Calculated properties

Calculations on an extra Ir atom in densified amorphous SiO2 (q = +1, midgap Fermi level, mean over the most stable site in each supercell) with PBEsol on r2SCAN geometries (remark: not checked against measurements; the glass is a bond-switching model) yield a dissolution energy relative to bulk Ir of 6.05 eV and an incorporation energy relative to an isolated Ir atom of -2.32 eV. Calculations on an I_i center in W in Pm-3n, cubic (minimum-energy I site, 9 W in the coordination shell, W dislodged from host lattice sites, I2 as source gas) with r2SCAN (remark: not checked against measurements; the small cell strains the interstitial, raising its energy) yield a solution energy E_sol excluding zero-point energy of 12.09 eV and a ZPE-corrected solution energy of 12.13 eV. With PBEsol on r2SCAN geometries, we obtain for an additional indium atom in the amorphous Hf41Si11N48 matrix (seeded in the largest open-volume sites and relaxed, site-averaged) (remark: not checked against measurements; a learned potential made the glass) a dissolution energy relative to bulk In of 1.21 eV. Calculations on an Ag_Si center in NbSi2 in P6222, hexagonal (rich limits from the elemental reference phases or the onset of spontaneous vacancy formation, neglecting secondary compound phases) with optB86b-vdW on r2SCAN geometries (remark: not checked against measurements) yield an Ag impurity formation energy in the Nb-rich limit, referenced to bulk Ag of 1.25 eV and an Ag impurity formation energy in the Si-rich limit, referenced to bulk Ag of 2.05 eV.